LaNiRhSbP (P4/nmm); r²SCAN; electrons per atom (filled shells, La 5d) 2.3; band centre from the Fermi level (filled shells, La 5d) -3.03 eV; electrons per atom (filled shells, La 4f) 0.2; band centre from the Fermi level (filled shells, La 4f) -2.09 eV; electrons per atom (filled shells, Ni 3d) 8.9; band centre from the Fermi level (filled shells, Ni 3d) -2.20 eV
YCoSb₂ (P4/nmm); r²SCAN; field gradient Vzz (Y) -2.18 ×10²¹ V/m²; field gradient's asymmetry (Y) 0.16; field gradient Vzz (Co) -2.45 ×10²¹ V/m²; field gradient's asymmetry (Co) 0.65; quadrupole coupling size (Co) 24.9 MHz; highest NQR line (Co) 5.10 MHz
Lu₄Os₇Ge₆ (Im3̄m); r²SCAN; states at the Fermi level 0.83 per eV per atom
Ca₅LaTl₆ (Cmmm); r²SCAN; volume 29 Å³ per atom
rock-salt PbTe (Fm3̄m); r2SCAN+rVV10; band centre from the valence band top (filled shells, Te 5p) -2.03 eV
Ba₂In₂O₅ (C2/c); r2SCAN shifted to the HSE06 gap; refractive index at 589 nm (along b) 2.08; refractive index at 589 nm (at 49° from a) 2.10; refractive index at 589 nm (at 26° from c) 2.16
TiFeNiPt (Pmmm); r²SCAN; field gradient Vzz (Ni) 0.70 ×10²¹ V/m²; field gradient's asymmetry (Ni) 0.50; quadrupole coupling size (Ni) 2.75 MHz; highest NQR line (Ni) 1.43 MHz
Ti₅Sn₂C₃ (R3̄m); r²SCAN; nearest neighbours (Ti–C) 2.10 Å; nearest neighbours (Ti–Sn) 2.95 Å